DFT results

HgIn$_2$O$_4$ (Fd$\bar{3}$m, cubic) / r2SCAN meta-GGA / theoretical band gap: 0.67 eV
SrMg$_4$Ag$_2$ (P4$_2$/mnm, tetragonal) / r2SCAN+rVV10 / atomic volume: 23.5 Å^3/atom
YCI (C2/m, monoclinic) / r2SCAN+rVV10 / net magnetic moment μ: 0.00 μB/atom
tellurobismuthite (Bi$_2$Te$_3$), (0001) facet / r2SCAN+D4 / VBM depth below vacuum: 5.64 eV [experiment: Bi2Te3 (R-3m): ionisation energy 5.3 eV (photoemission threshold)]